Calculated properties

Bi3PS3 (P2_1/m, monoclinic), (010) face, 10.2 Å thin film | HSE06 | ionisation energy 4.96 eV
PtNi2Cu3Al6 (P4mm, tetragonal) | r²SCAN | length of lattice vector a 2.924 angstrom | unit-cell edge length c 17.90 angstrom
Ti4NiAl7 (Immm, orthorhombic) | EAM (force field) (remark: without LO-TO splitting) | maximum zone-center phonon frequency (no LO-TO splitting) 302 1/cm
SrAu2In (P63/mmc) | MACE-MPA-0 (machine-learned potential) | G_VRH 18.60 GPa | E_VRH 49.01 GPa | elastic stiffness c11 83.38 GPa | elastic stiffness c12 49.26 GPa | elastic stiffness c13 33.67 GPa | elastic stiffness c33 42.03 GPa
Si3Ge2Sn (Cm, monoclinic), (010) face, H-passivated thin film, t = 4.0 Å | HSE06 | calculated min. direct gap 2.612 eV | surface energy γ relative to the bulk crystal and gas-phase H2 0.189 J m⁻²
Sc3RhCo2 (P4/mmm, tetragonal), (101) face, 5.9 Å thin film | HSE06 (remark: doubtful) | E_vac − EF 3.55 eV
Co4Al5Si (P-1) | WC | mean density of states in a window of roughly ±0.4 eV centred on EF 0.577 states/eV per atom
TiPt6Ga (P4/mmm), Au substituting for Pt (next to 2 Ga, 8 Pt and 2 Ti), 1 in 24 | r2SCAN+SOC | mean density of states in a window of roughly ±0.4 eV centred on EF 0.435 states/eV per atom
YGe (Pnma, orthorhombic), aluminum-for-germanium substitution, 1 out of 16 | HSE06 | mean density of states in a window of roughly ±0.4 eV centred on EF 0.386 states/eV per atom
TaCo5 (Cmmm, orthorhombic) | PET-OMat-S (machine-learned potential) | formation enthalpy -0.09 eV/atom
Mo3VS6Se2 (P3m1, trigonal), neutral antisite sulfur on the selenium sublattice (site 1 of 2), relative to the pure elements, supercell of 36 atoms | HSE06+D3(BJ) (remark: doubtful: it includes the strain energy of another functional's geometry) | defect formation energy -0.44 eV
CdIn4P4Se (R3m, rhombohedral) | r²SCAN | hole conductivity effective mass (directional harmonic mean) 0.190 m_e
MgPb2Sn2S5 (R3m, rhombohedral), (11-20) face, 6.0 Å thin film | r2SCAN+SOC (remark: doubtful: it includes the strain energy of another functional's geometry) | specific surface energy 0.43 J m⁻²
HfMoCN (P31m), Bi substituting for Mo (3-fold site), 1 in 9 | HSE06 | ΔE_sub 2.29 eV
NbPtGe (P21/m), (010) surface, 5.8 Å film | HSE06 | mean density of states in a window of roughly ±0.2 eV centred on EF 0.572 states/eV per atom
wolframite-type scandium orthotantalate, aluminum-for-tantalum substitution, 1 out of 4 | HSE06 | ΔE_sub 5.79 eV
As2SSe2 (C2/m) | PBE0 | calculated band gap 1.46 eV [experiment: As2SSe2 (amorphous): optical gap = 1.94 eV]
osmium disilicide (OsSi2) (Cmce, orthorhombic), rhodium-for-osmium substitution (site 2 of 2), 1 out of 8 | HSE06 (remark: doubtful: it includes the strain energy of another functional's geometry) | ΔE_sub 0.70 eV
RbCu4Se3 (P4/mmm), Zn substituting for Cu, 1 in 16 | vdW-DF3-opt2 (remark: doubtful: it includes the strain energy of another functional's geometry) | ΔE_sub -0.61 eV
Na3FeF6 (P21/c), neutral Fe vacancy, 40-atom cell | PBEsol | net magnetic moment of the simulation cell (spin only) 12 μ_B | highest spin magnetic moment among all atomic sites 3.100 μ_B
Lu4Rh7Ge6 (Im-3m, cubic), neutral interstitial rhodium, relative to the pure elements, supercell of 34 atoms | PET-MAD-S 1.6 (machine-learned potential) | defect formation energy 2.14 eV
ordered Ge3.5Si3.5C (Cm, monoclinic), neutral interstitial silicon, relative to the pure elements, supercell of 32 atoms | SevenNet-0 (machine-learned potential) | defect formation energy 1.39 eV
Hf6VAs2 (P31m), Nb substituting for Hf (12-fold site), 1 in 18 | HSEsol | mean density of states in a window of roughly ±0.4 eV centred on EF 0.518 states/eV per atom
Tl4InBr5 (I4/m, tetragonal), (110) face, 7.3 Å thin film | vdW-DF2 (remark: doubtful: it includes the strain energy of another functional's geometry) | specific surface energy 0.23 J m⁻²